Calculated properties

r²SCAN ΔSCF run on amorphous InGaZnO_x (In/Ga/Zn molar ratio 3/2/1), O atom (of those within 4 Å) whose 1s level changes most at an O vacancy holding one H (charge -1; with two electrons trapped on metals) (remark: not checked against measurements; a learned potential made the glass; without the cell's charged background, about 0.2 eV higher per unit of positive charge; most sites may ionize in a larger cell; some sites include a lasting rearrangement of the glass; most sites are probably less stable than at charge +1) finished: average O 1s binding energy shift of 6 sites with respect to the O average in the defect-free film = -0.44 eV, minimum ΔEB(O 1s) over 6 sites, referenced to the mean for O in the defect-free film = -0.77 eV, Eb(O 1s, highest of 6 sites) − Eb(O 1s, defect-free film mean) = 0.15 eV
r²SCAN+rVV10 run on clean m-HfO₂(001), surface Hf atom (bonded to 4 O, and to N of the adsorbate; 0.8 Å below the adsorbate-free surface's top heavy atom) beside intact adsorbed pyridine, surface coverage 0.95 nm⁻² (remark: the surface is metastable, as it has a lower form; a bond of the surface opens) finished: Hf-O bond length (min) = 1.91 Å, maximum bond distance r_max(Hf–O) = 2.13 Å, Hf–N(ads) bond length = 2.28 Å
harmonic transition-state theory on RPBE//rev-vdW-DF2 run on the reaction Ta(NH2)Br3* + H* → Ta(NH2)Br2* + HBr* on N-terminated ε-TaN(10-11) (remark: the surface itself rearranges; only an estimate, as no saddle converged) finished: log10 of the forward reaction rate per site in s⁻¹ at unit coverages and 200 °C = -42.2, log10 of the forward reaction rate per site in s⁻¹ at unit coverages and 300 °C = -32.5, log10 of the forward reaction rate per site in s⁻¹ at unit coverages and 400 °C = -25.6, log10(k_rev/s⁻¹) at 300 °C, per site at unit coverages = -17.8
optB88-vdW//rev-vdW-DF2 run on reaction iPr-dad* → 2 CH3CH(CH3)NCH* on Si-terminated CoSi2(111), iPr-dad: 1,4-diisopropyl-1,4-diazabutadiene (remark: not checked against measurements) finished: energy change of the surface reaction, each species adsorbed on its own = -0.06 eV
r²SCAN+rVV10 run on trisilylamine adsorbed on bare α-Al2O3(0001), molecular adsorption, coverage 0.73 nm⁻² (remark: at best metastable, as a reacted form is lower in r2SCAN+rVV10) finished: shortest adsorbate–surface N–Al distance = 1.89 Å, shortest adsorbate–surface Si–O distance = 1.71 Å, shortest adsorbate–surface H–Al distance = 1.70 Å, largest Δd(Si-N) on adsorption = 0.300 Å, largest Δd(Si-H) on adsorption = 0.215 Å
LAK on r²SCAN geometries run on amorphous In-Ga-Zn oxide (In:Ga:Zn = 1:2:1), O atom (bonded to 1 In and 2 Ga; 2.98 Å from the defect) at an O vacancy (charge +2; the missing O was bonded to 1 In and 2 Ga; nearest metals Ga at 2.1 Å, In at 2.4 Å, Ga at 2.5 Å, Ga at 3.2 Å and Ga at 3.4 Å) (remark: such values missed their lab check; a learned potential made the glass) finished: ¹⁷O quadrupole coupling constant (C_Q) = 5.36 MHz
r²SCAN+rVV10//rev-vdW-DF2 run on elementary step acac* + H₂O* -> Hacac* + OH* on the Co(0001) surface, Hacac: acetylacetone (enol), acac: acetylacetonate (remark: not checked against measurements) finished: energy change of the surface reaction, each species adsorbed on its own = 0.01 eV
PBEsol on rescaled r²SCAN geometries run on trigonal Ni₂Al₃ intermetallic (P-3m1), Oᵢ migration (remark: not checked against measurements; a lower path may have been missed; reaching this path from the most stable site may cost more) finished: migration energy for three-dimensional diffusion excluding zero-point energy = 3.21 eV, migration energy Em for three-dimensional diffusion including r2SCAN ZPE = 3.22 eV